DFT results

| formula | space group | case | method | remark | surface energy [J/m²] | experiment |
|---|---|---|---|---|---|---|
| LaRuSn (001) | P4/nmm | - | r²SCAN | - | 0.40 | - |
| spinel zinc cobaltite (311) | - | treated as non-magnetic | r²SCAN | may be polar | 2.15 | - |
| LaAu | Cmcm | (112) surface | r²SCAN | - | 0.92 | - |
| β-tungsten diphosphide (111) | - | - | PBE | - | 1.56 | - |
| LiAlSnO<sub>4</sub> (011) | Imma | - | r²SCAN | may be polar | 1.36 | - |
| Ca2AcMg4Ge4 | Immm | (110) surface | r²SCAN | - | 0.89 | - |
| LaRu<sub>2</sub> (10-10) | P6<sub>3</sub>/mmc | - | PBE | - | 1.36 | - |
| RaUO<sub>4</sub> (11-26) | R-3m | - | r²SCAN+rVV10 | - | 0.79 | - |
| Ca<sub>2</sub>LaSiN (110) | P4/mmm | differently terminated | r²SCAN+rVV10 | - | 1.58 | - |
| Cd3I2 | P-3m1 | (10-10) surface | r²SCAN+rVV10 | - | 0.12 | - |
| LiBaIr (0001) | P6<sub>3</sub>/mmc | - | PBE | perhaps lowered by a distortion | 0.59 | - |
| Sc<sub>2</sub>Sb (001) | P4/nmm | - | PBE | - | 0.79 | - |
| Ir<sub>2</sub>CuAl (110) | Fm-3m | - | r²SCAN | - | 2.24 | - |
| NaCl-type indium(II) selenide (100) | - | - | PBE | - | 0.19 | - |
| α-aluminum(III) oxide (11-23) | R-3c | - | r²SCAN | - | 2.16 | Al2O3 (R-3c): mean surface energy 1 J/m² (from equilibrium with liquid nickel, sessile drop) |
| KYb<sub>3</sub>Si<sub>5</sub> (010) | Cmcm | - | r²SCAN+rVV10 | - | 0.17 | - |